| formula | space group | system | theory | remark | result | lab value |
|---|---|---|---|---|---|---|
| Co3C2Se2O10 | C2/m | neutral Co vacancy (site 2 of 2), 34-atom cell, from the pure elements | r2SCAN+rVV10 | - | E_f 3.7 eV | - |
| CaY₅Se₆ | C2/m | (010) surface, 18.1 Å thick | PET-OMat-S (machine-learned potential) | - | surface energy γ 0.8 J/m2 | - |
| CsLiHgTe₂ | I4̄m2 | Sb atom occupying a Hg lattice site (Sb_Hg), 1-in-5 replacement | DD-RSH-CAM | - | theoretical largest energy gap near the Fermi level 0.757 eV; theoretical gap between the highest occupied and lowest unoccupied levels 0.571 eV; net spin magnetisation per cell 1 Bohr magnetons; maximum site-projected spin moment 0.311 Bohr magnetons | - |
| Li₂Pb₂S₃ | C2/m | - | PET-MAD-S 1.6 (machine-learned potential) | - | ΔEf -1.0 eV atom⁻¹ | - |
| Al₃P₂As | Pm | neutral Li interstitial defect (Liᵢ), 48-site supercell, all Δμ = 0 relative to the elemental phases | LDA | doubtful: it includes the strain energy of another functional's geometry | E_f 0.0 eV | - |
| Ga₄PAs₂Sb | P4̄m2 | N atom occupying an As lattice site (N_As), 1-in-8 replacement | SevenNet-0 (machine-learned potential) | - | substitution energy 1.5 eV | - |
| Hf₃TiN | Pm3̄m | - | SevenNet-0 (machine-learned potential) | - | Voigt–Reuss–Hill shear modulus 48.66 GPa; Young's modulus E in the Hill approximation 133.5 GPa; elastic modulus C11 303.7 GPa; elastic modulus C12 108.5 GPa; elastic modulus C44 29.31 GPa; ν_VRH 0.372 | - |
| Ca₂PbI₆ | P3̄1m | neutral Ca vacancy (V_Ca), simulation box of 27 atoms | LDA | doubtful | net spin magnetisation per cell 0.139 Bohr magnetons; maximum site-projected spin moment 0.015 Bohr magnetons | - |
| MgZrRh | Pnma | (001) surface, 12.2 Å thick | r2SCAN+SOC | - | work function 3.4 eV | - |
| RhPtCuAl | F4̄3m | - | r2SCAN+D3(BJ)+SOC | - | DOS within ~0.4 eV of EF 0.395 states/eV per atom | - |
| ZrTiPdIn | P4mm | (110) surface, 6.4 Å thick | HSEsol | - | DOS within ~0.2 eV of EF 0.483 states/eV per atom | - |
| HfSb2 | I4/mcm | (101) surface, 9.0 Å film | r2SCAN+SOC | - | DOS within ~0.2 eV of EF 0.369 states/eV per atom | - |
| Pd₅Au₂Zn₂ | C2/m | - | PET-OMAD-S (machine-learned potential) | - | min. optical phonon freq. at Γ (imag. as negative) 77.13 1/cm | - |
| manganous oxide | R3̄m | Fe atom occupying a Mn lattice site (Fe_Mn), 1-in-14 doping, with -3.6% equibiaxial strain parallel to (0001) | LDA | - | net spin magnetisation per cell 1 Bohr magnetons; maximum site-projected spin moment 4.530 Bohr magnetons | - |
| TiClI₂ | Cmcm | - | optB88-vdW | doubtful: the moment doesn't fit the electron count, so bands are partly filled on this k-mesh | maximum site-projected spin moment 0.401 Bohr magnetons | - |
| Nb₂Tl₅S₄Cl₉ | Immm | Sn atom occupying a Tl lattice site (Sn_Tl) (6-fold site), 1-in-10 replacement | PBEsol | - | theoretical largest energy gap near the Fermi level 1.208 eV; theoretical gap between the highest occupied and lowest unoccupied levels 0.000 eV | - |
| Ti2WIn | P4/mmm | neutral Ti-on-In antisite, 32-atom cell, from the pure elements | TM | doubtful: it includes the strain energy of another functional's geometry | E_f 1.2 eV | - |
| Hf₃Ge₂ | P4/mbm | Mn atom occupying a Hf lattice site (Mn_Hf) (6-fold site), 1-in-18 replacement | PET-OMat-S (machine-learned potential) | - | substitution energy 2.0 eV | - |
| MgCu₂SbS₄ | I4̄2m | neutral Cu vacancy (V_Cu), simulation box of 32 atoms | PBEsol | - | DOS within ~0.4 eV of EF 0.315 states/eV per atom | - |
| Ir₃PtAl₄ | P4/mmm | (110) surface, 4.1 Å thick | r2SCAN | - | surface energy γ 2.3 J/m2 | - |
| MgGaAlSe₂Te₂ | P1 | Bi atom occupying a Se lattice site (Bi_Se) (site 1 of 2), 1-in-10 replacement | PET-OMat-S (machine-learned potential) | - | substitution energy 2.4 eV | - |
| trigonal dilithium hexafluorozirconate | - | (101̄1) surface, 12.6 Å thick | HISS | - | theoretical direct band gap 9.810 eV | - |
| In4Al2P5Sb | P1 | neutral Al-on-In antisite (site 4 of 4), 48-atom cell | LDA | - | theoretical largest energy gap near the Fermi level 0.526 eV; theoretical gap between the highest occupied and lowest unoccupied levels 0.526 eV | - |
| BiTe₂ | C2/m | - | MACE-MPA-0+D3(BJ) (machine-learned potential) | - | volume 33 Å3/atom | - |
| CaPd2Au4 | I4/mmm | (101) surface, 8.4 Å film | PBEsol+DMFT | - | long-time d-shell moment in the paramagnet (maximum over sites) 0.025 Bohr magnetons; maximum equal-time d-shell moment 0.608 Bohr magnetons; quasi-particle mass in units of the bare band mass 1.021 | - |
| Au₃Ag₃Al₂ | P6̄2m | neutral O interstitial defect (Oᵢ), 24-site supercell, all Δμ = 0 relative to the elemental phases | SevenNet-0 (machine-learned potential) | - | E_f -1.2 eV | - |
| ordered AlP₀.₅As₀.₅ | R3̄m | Sb atom occupying an As lattice site (Sb_As), 12.5% Sb doping | MS-PBEl | - | DOS within ~0.4 eV of EF 0.293 states/eV per atom | - |
| NiAs-type titanium(II) selenide | - | Zn atom occupying a Ti lattice site (Zn_Ti), 1-in-18 replacement | PBEsol | - | DOS within ~0.4 eV of EF 0.661 states/eV per atom | - |
| ordered Mg₀.₅Zn₀.₅Te | Pnma | neutral Zn vacancy (V_Zn), simulation box of 32 atoms | PBEsol | doubtful | net spin magnetisation per cell 0.426 Bohr magnetons; maximum site-projected spin moment 0.178 Bohr magnetons | - |
| CuTiGe | P6₃mc | (112̄0) surface, 4.1 Å thick | HSE06 | - | theoretical band gap 0.0 eV | - |
| YZrAs | P4/nmm | - | r2SCAN | - | DOS within ~0.2 eV of EF 0.826 states/eV per atom | - |
| MgZnO2 | P4/nmm | (100) surface, 7.5 Å film | LDA | - | theoretical band gap 0.4 eV | Mg0.5Zn0.5O (alloy): band gap 4.5 eV (film, metastable solid solution) |